compound & space group & method & result \\
\hline
ZrTeSeS & P21/m & r2SCAN+rVV10 & centre of gravity of the occupied Se 4p states with respect to the Fermi energy -3.45 eV; S 3p orbital occupancy per atom 4.7; centre of gravity of the occupied S 3p states with respect to the Fermi energy -3.39 eV \\
Cs2TlPbBr6 & P21/c & r2SCAN+rVV10 & centre of gravity of the occupied Pb 6s states with respect to the Fermi energy -7.14 eV; Pb 6p orbital occupancy per atom 1.5; Br 4p orbital occupancy per atom 5.5; centre of gravity of the occupied Br 4p states with respect to the Fermi energy -2.22 eV \\